{"compound": "monoclinic HfO₂", "space_group": "No. 14", "system": "Ti–Sr complex (TiHf–SrHf)", "method": "r2SCAN", "remark": "the host may rearrange around Sr_Hf–Ti_Hf(+1); a lower state of Sr_Hf–Ti_Hf(+1) may be missing; the host may rearrange around Sr_Hf(+1)", "binding energy (positive if they attract) (Sr_Hf(+1) + Ti_Hf(0) → Sr_Hf–Ti_Hf(+1)) [eV]": 0.76}
{"compound": "La5Cu5O13", "space_group": "P4/m", "system": "(110) surface, ending in half a plane of LaCuO over O", "method": "r2SCAN", "tensile surface stress averaged over directions [N/m]": 1.2}